Simulation summary

| Formula | Space group | System | Method | Theoretical bandgap energy [eV] |
|---|---|---|---|---|
| Bi1 In4 | #12 | (001) face, 5.5 Å thick film | DFT-LDA | 0.00 |
| Ag2 Co1 F6 Pd1 | #2 | (110) face, 6.4 Å thick film | HSEsol | 2.02 |
| Br3 Cd1 In1 | #62 | (001) face, 15.1 Å thick film | HISS | 2.72 |
| CoPSe | P213 | - | HSE06 hybrid DFT | 1.66 |